{"compound": "monoclinic HfO2", "space_group": "P21/c", "system": "interstitial C, net spin 0 μB at charge 0 and 1 μB at charge -1, in a metastable form at charge -1", "method": "HSE", "remark": "one charge is never the lowest (negative U)", "charge-state transition level (0/-1) referenced to the VBM [eV]": 4.43, "charge-state transition level (0/-1) under the CBM [eV]": 1.29}
{"compound": "Si", "system": "substitutional W (WSi), in its lowest form at each charge", "method": "DD-r2SCAN", "charge-state transition level (0/-1) referenced to the VBM [eV]": 1.05, "rate of change with pressure of ET − EV for the (0/-1) level [meV/GPa]": -10, "pressure coefficient of EC − ε(0/-1) [meV/GPa]": -7}
{"compound": "Ge", "system": "N–H defect pair (N(Ge)–H(i)), in its lowest form at each charge", "method": "DD-r2SCAN", "charge-state transition level (0/-1) referenced to the VBM [eV]": 0.61, "rate of change with pressure of ET − EV for the (0/-1) level [meV/GPa]": 33, "pressure coefficient of EC − ε(0/-1) [meV/GPa]": 16}
{"compound": "cubic Dy2O3", "system": "As interstitial (As(i))", "method": "HSE", "remark": "a lower state may be missing; an unsure finite-size correction; the host's gap may be too narrow; this method missed its lab check; 4f levels left out", "charge-state transition level (+5/+3) referenced to the VBM [eV]": 0.87, "charge-state transition level (+5/+3) under the CBM [eV]": 4.61}
{"compound": "substitutional N at the O site in amorphous Ga2O3", "system": "at an O site originally bonded to Ga at 1.90 Å, Ga at 1.90 Å, Ga at 1.98 Å", "method": "r²SCAN", "remark": "a learned potential made the glass; not checked against measurements, and a related check on crystals missed; one site in one model", "charge-state transition level (+1/-1) referenced to the VBM [eV]": 0.73}
{"compound": "single O atom adsorbed on the Se side of free-standing 2H Janus MoSSe monolayer", "method": "r2SCAN+rVV10", "remark": "the carrier is lower when delocalised; such values missed their lab check", "charge-state transition level (0/-1) referenced to the VBM [eV]": 2.19, "charge-state transition level (0/-1) under the CBM [eV]": -0.52, "vacuum-referenced (0/-1) charge transition level [eV]": -3.69}
{"compound": "quartz-type GeO2", "system": "Ru interstitial (Ru(i))", "method": "r2SCAN with HSE06 band edges", "remark": "a lower state may be missing; less sure for a partly filled d or f shell; a charge may not be stable; an unsure finite-size correction; the carriers may be the host's own; the host's gap may be too narrow", "charge-state transition level (+5/+4) referenced to the VBM [eV]": 0.17, "charge-state transition level (+5/+4) under the CBM [eV]": 5.32}
{"compound": "cubic diamond (C)", "system": "substitutional Cu (CuC), net spin 3 μB at charge 0 and 2 μB at charge -1", "method": "HSE", "charge-state transition level (0/-1) referenced to the VBM [eV]": 2.70, "charge-state transition level (0/-1) under the CBM [eV]": 2.59}
{"compound": "monoclinic ZrO2", "system": "substitutional vanadium impurity at the Zr site", "method": "G0W0@r2SCAN + r2SCAN relaxation energies", "remark": "less sure for a partly filled d or f shell; the host's gap may be too narrow; not converged with the cell's size; not checked against measurements", "charge-state transition level (+1/0) referenced to the VBM [eV]": 2.01}
{"compound": "YAG (Y3Al5O12)", "system": "substitutional S impurity at the O site (SO)", "method": "r2SCAN with HSE06 band edges", "remark": "the host's gap may be too narrow", "charge-state transition level (+2/0) referenced to the VBM [eV]": 1.89, "charge-state transition level (+2/0) under the CBM [eV]": 4.37}
{"compound": "alpha-quartz SiO2", "system": "Mg–H defect pair (Mg(Si)–H(i)), net spin 0 μB at charge +1 and 1 μB at charge 0, in a metastable form at charge 0", "method": "HSE", "remark": "it has rearranged away from the named sites", "charge-state transition level (+1/0) referenced to the VBM [eV]": 1.75, "charge-state transition level (+1/0) under the CBM [eV]": 6.07}
{"compound": "ordered Ge0.25Si0.75", "space_group": "P-4m2", "system": "substitutional Te impurity at the Ge site (TeGe), an ordered alloy", "method": "DD-RSH-CAM", "remark": "not converged with the cell's size; a less sure level; may be too deep; this method missed its lab check", "charge-state transition level (+1/0) referenced to the VBM [eV]": 0.84, "charge-state transition level (+1/0) under the CBM [eV]": 0.06}